Simulation summary

p(2×2)-reconstructed clean Si(100) with buckled dimers, one impact of a neutral 25 eV He atom, incident along the normal, on a line that passes 1.79 Å from Si at the top and 0.84 Å from Si 1.4 Å below the top, slab at 0 K, at the moment of the greatest force on the projectile; RPBE on r²SCAN geometries (remark: not checked against measurements; one trajectory, not a mean); potential energy U, with U = 0 for the slab at rest and the projectile infinitely far away: 17.19 eV
initially clean Ru(0001) after adsorption of 5.3 O atoms per nm², removal of one surface atom as RuO4(g), 0.76 nm² cell; r²SCAN+rVV10 (remark: not checked against measurements; an upper bound); energy cost of removal at the easiest site found, with any ligands abstracted from the surface: 11.30 eV
a-SiO2 (4.1 OH/nm²), reaction O-[C3H9Si]* + Hf(MeCp)2Me(OMe) → O-Hf(MeCp)2(OMe)* + [C3H9Si]Me (Hf(MeCp)2Me(OMe) = methoxo(methyl)bis(methylcyclopentadienyl)hafnium) at a full inhibitor layer of (dimethylamino)trimethylsilane (bound by SiMe3(NMe2) + H* → SiC3H9* + C2H7N; 2.8 per nm²), less one molecule per cell,, 1.45 nm² cell; rev-vdW-DF2//r²SCAN+rVV10 (remark: not checked against measurements; one patch of a glass that a learned potential made; the separated products may be too high; the slab has a lower form); reaction energy from the separated reactants to the separated products: -0.27 eV
adsorbate-free Rh(111), surface Rh atom (bonded to 9 Rh, and to N of the adsorbate; 0.1 Å above the adsorbate-free surface's top heavy atom; one of 3 alike) beside adsorbed atomic N, coverage 1.01 per nm²; r²SCAN ΔSCF on r²SCAN+rVV10 geometries; Rh 3d5/2 core-level binding energy (CLBE, Fermi-level reference, aligned to one measured peak): 307.30 eV; Rh 3d5/2 binding energy shift relative to the substrate peak: 0.08 eV; initial-state component of the Rh 3d5/2 binding energy shift with respect to the substrate line: -0.08 eV; final-state term of ΔEB(Rh 3d5/2) relative to the substrate peak: 0.16 eV
amorphous In-Ga-Zn oxide (In:Ga:Zn = 4:1:1), In atom (with a share of the trapped electrons; neighbours O at 2.07, 2.10 and 2.19 Å; nearest metal In at 2.98 Å; 1.69 Å from the defect) at an O vacancy (charge 0; the missing O was bonded to 4 In; nearest metals In at 1.7 Å, In at 1.9 Å, In at 2.4 Å, In at 2.7 Å and In at 3.5 Å); DFT-r2SCAN (remark: such values missed their lab check, which had only other elements; a learned potential made the glass; the sign means little, as η is near 1); C_Q(¹¹⁵In): -226 MHz; quadrupolar asymmetry: 0.83
GaN, 300 K, relaxation-time approximation; PBEsol (partly with r²SCAN force constants) + Boltzmann transport (3- and 4-phonon and isotope scattering); phonon frequency f_10 at 10% of the accumulated κph: 1.0 THz; phonon frequency f_50 at 50% of the accumulated κph: 3.3 THz; phonon frequency f_90 at 90% of the accumulated κph: 6.5 THz
InGaZnO4 (amorphous), Zn atom (with a share of the trapped electrons; neighbours O at 1.92, 1.96 and 2.01 Å; nearest metal In at 2.63 Å; 2.15 Å from the defect) at an O vacancy holding one H (charge -1; as H on metal; the missing O was bonded to 2 In and 1 Zn; nearest metals In at 1.9 Å, Zn at 2.2 Å, In at 2.2 Å, Ga at 3.3 Å and Ga at 3.6 Å); HSE06 ΔSCF on r²SCAN geometries (remark: not checked against measurements; a learned potential made the glass; it may ionize in a larger cell; metals trap two of the electrons, and in HSE06 such forms are almost never as stable as charge +1; includes a lasting rearrangement of the glass; without the cell's charged background, about 0.2 eV higher per unit of positive charge); Zn 2p core-level binding energy shift relative to the Zn average in the defect-free film: -0.54 eV
a-HfO2 (6.7 OH/nm²), reaction FC6H4NH2 → FC6H4NH2* (which only swaps a proton with the surface), 1.19 nm² cell, gas at 10 Pa; transition-state theory on r²SCAN+rVV10 (remark: this method missed its lab check on sticking probabilities; a lower path may exist; one patch of a glass that a learned potential made; the saddle may be that of another motion; the step only swaps a proton, and leaves the molecule whole); activation energy for reaction out of the adsorbed state from the Arrhenius equation at 250 °C: 1.13 eV; log10 of the prefactor of the reaction from the adsorbed state in s⁻¹ at 250 °C: 13.1; log10 of the forward rate constant from the adsorbed state (s⁻¹) at 250 °C: 2.2; lg(rf / s⁻¹) per site, reverse reaction excluded, T = 250 °C: 0.6
4H-CSi, Rh_{Si} center, 4H polytype, hexagonal (h) Si site, charge +1, no free-carrier scattering, 1e20 defects/cm³, averaged over directions; PBEsol (partly with r²SCAN force constants) + T-matrix and Boltzmann transport (remark: the same calculation in r2SCAN missed its lab check on dopants that give free carriers; the defect's scattering is probably a little low; from a small supercell, whose images affect the defect strongly); κ_lat at 300 K with the defect modeled as a pure force-constant perturbation: 294 W/m-K
amorphous phase of Al3O3N, reaction Al-O + H2O → Al-OH + H-O of one molecule with one Al-O bond, at one 1.85 Å bond picked for a low transition state, with the attacked Al bonded to 4 O and 1 N, and the leaving O to 3 Al at angles of 132° and 139° to the bond; PBE0-D3(BJ) on r²SCAN+rVV10 geometries (remark: the same calculation in r2SCAN+rVV10 missed its lab check on reaction energies; a learned potential made the glass; other bonds change too; the search is unsure in glasses with a metal); E(product) − E(empty glass) − E(free molecule): -0.59 eV
Se–Ta pair (neutral atoms, isolated), lowest electronic state found, relative to the separate atoms; scalar-relativistic r²SCAN (remark: not checked against measurements); pair interaction energy at an interatomic distance of 0.8 Å: 498.9 eV; pair interaction energy at an interatomic distance of 0.9 Å: 306.5 eV
one chlorine atom introduced into the amorphous Ru50Ta50 structure, mean over cells, without zero-point energy; RPBE on rescaled r²SCAN geometries (remark: not checked against measurements; an unconverged hop may be higher; for H in metallic glasses such barriers are mostly above the measured ones; a learned potential made the glass); permeability activation energy EΦ per atom referenced to Cl2(g): 3.21 eV
HfZrO4 (Pc), interstitial Pd, an ordered alloy, in the lowest form on its migration path; DFT-HSE06 (remark: a rival form or path lies close; not checked against measurements); relaxation volume in charge state 0: 15.3 Å^3
bare Mo(110), reaction MoCp2H2 → C10H11Mo* + H* (by C-H scission; MoCp2H2 = bis(cyclopentadienyl)dihydridomolybdenum) at a full inhibitor layer of acetic acid (bound by AcOH → C2H3O* + O* + ½ H2; 3.9 per nm²), less one molecule per cell,, 1.54 nm² cell; rev-vdW-DF2//r²SCAN+rVV10 (remark: not checked against measurements; the inhibitors move aside, over an unknown barrier); TS energy relative to separated reactants: 0.54 eV; Ea from the adsorbed state: 1.53 eV; ETS(inhibited) − ETS(uninhibited), each at its best site: 3.30 eV
C2H5SH* on an otherwise adsorbate-free Ta(110) facet, coverage 0.81 per nm², reacted: split into C2H5S (on Ta) and H (on Ta), 1 S-H bond opened; vdW-DF2 (remark: the same calculation in r2SCAN+rVV10 missed its lab check; other products may be lower); reactive adsorption energy relative to the gas-phase molecule (negative = exothermic): -3.29 eV
Ir(111)-(2×2) with 0.25 ML of O in fcc sites, C atom (bonded to 2 F and C, and to O of the surface) of intact adsorbed hexafluorobutadiene, coverage 0.98 per nm²; r²SCAN ΔSCF on r²SCAN+rVV10 geometries (remark: not checked against measurements; at best metastable, as a reacted form is lower; a bond of the surface opens); C 1s CLS (reference: C bonded to 2 F and C in C4F6 gas, adsorbate-free surface WF added): -1.01 eV; initial-state (IS) contribution to the C 1s core-electron binding energy (CEBE) shift from C coordinated by 2 F and one C in gaseous C4F6, corrected by adding the adsorbate-free substrate's work function: 1.00 eV; final-state contribution ΔE_final to the C 1s BE shift from C bonded to 2 F and C in gaseous C4F6 (vacuum-referenced by adding the adsorbate-free surface's work function): -2.01 eV
gaseous GaFCl2, name: dichlorofluorogallium; B2GP-PLYP-D3(BJ)//ωB97X-D3(BJ) (remark: not checked against measurements); ionization energy (adiabatic): 11.69 eV; EA_vert: 0.49 eV; adiabatic EA: 1.85 eV; vertical detachment energy of the anion: 3.19 eV
alpha-N4Si3, Ga_{Si} center, on the 6c site with 4 N neighbours at a mean 1.73 Å; DD-RSH-CAM (remark: this charge state isn't settled); nearest-neighbour Ga–N distance, charge state -3: 1.86 Å; gallium displacement from the lattice site in the -3 charge state: 0.05 Å
In-Ga-Zn oxide (amorphous, 1:4:1 metal atomic ratio), Ga atom (with a share of the trapped electrons; neighbours O at 1.91, 1.98, 2.00 and 2.13 Å; nearest metal Ga at 2.67 Å; 1.66 Å from the defect) at an O vacancy (charge 0; the missing O was bonded to 1 In and 2 Ga; nearest metals Ga at 1.3 Å, Ga at 1.7 Å, In at 2.5 Å, Ga at 3.1 Å and Ga at 3.4 Å); DFT-r2SCAN (remark: a learned potential made the glass); change in s-orbital occupation in the atomic sphere relative to the same atom in the defect-free structure: 0.06
gas-phase reaction CH3C(CH3)NCCH → CH3C(CH2)NCCH + H; a collision-limit estimate on r²SCAN-D4//PBE0-D3(BJ) with Lindemann falloff (remark: not checked against measurements); upper bound on the rate constant as log10(k/s⁻¹), 300 °C, 100 Pa N2: -13.8
gaseous Nb(CH3O)5, 10 Pa in 100 Pa of N2; ωB97M-V//PBE0-D3(BJ) (remark: not checked against measurements); log10 of the monomeric fraction of all formula units in equilibrium at 100 °C: -2.4; log10 of the monomeric fraction of all formula units in equilibrium at 200 °C: -0.3; log10 of the monomeric fraction of all formula units in equilibrium at 300 °C: 0.0; log10 of the monomeric fraction of all formula units in equilibrium at 400 °C: 0.0
Ga(OH)2(H2O)-PH2 + H2O2 reaction in water (Ga–P bond oxidation, cluster model of GaP), 3 further explicit waters, etchant at 1 mol/L, multistep oxidation; r²SCAN-D4/SMD//B3LYP-D4 (remark: this method missed its lab check; in ωB97M-V/SMD it lies below a neighboring minimum, so is no barrier from that side; includes the metal's uptake of water; the metal may hold too few waters); G_rel of the 3rd TS (Ga-P bond-breaking step, T = 25 °C, zero at isolated reactants): -316.0 kJ/mol
AlN(0001) with every outermost Al atom capped, 75% by NH2 and 25% by NH3, (dimethylamino)trimethylsilane adsorbed, 1.00 nm² cell; r²SCAN+rVV10 (remark: the polar slab has an unscreened field); minimum distance between hydrogen atoms of the molecule and surface hydrogen atoms: 2.11 Å; net Bader charge of the adsorbed molecule: 0.00 e
MoP (P-6m2), Ru migration by the vacancy mechanism, on Mo's site, paired with a vacancy of Mo; DFT-r2SCAN (remark: a structure wasn't relaxed in its final electronic state); net Bader charge of the Ru atom in the transition state: 0.07 e; local magnetic moment on Ru in the transition state: 0.0 μ_B; V_rel (saddle point): 2.6 Å^3; closest Ru-P contact in the saddle-point configuration: 2.43 Å; closest Ru-Mo contact in the saddle-point configuration: 3.16 Å